compound	symmetry	system	theory	result
PdMnGe	P-62m	Fe substituting for Mn, substitution level 1/9	GGA-PBEsol	near-Fermi-level density of states (DOS, window half-width ≈ 0.4 eV) 0.483 states/eV per atom; spin polarisation in the vicinity of the Fermi level -46.26 %; total spin moment per cell 29.63 μ_B; largest single-site spin moment (m_max) 3.348 μ_B
TiHf₃Si₂Ge₂	Fmmm	-	GGA-PBE	near-Fermi-level density of states (DOS, window half-width ≈ 0.4 eV) 0.531 states/eV per atom
BiSbV2O8	P422	-	r²SCAN	directional harmonic mean hole mass ⟨1/mh*⟩⁻¹ 0.353 m_e; maximum zone-centre vibrational frequency of the computational cell 784.9 cm⁻¹
TiW₂HfO₈ (010)	Cmmm	3.4 Å thin film	GGA-PBEsol	work function 4.72 eV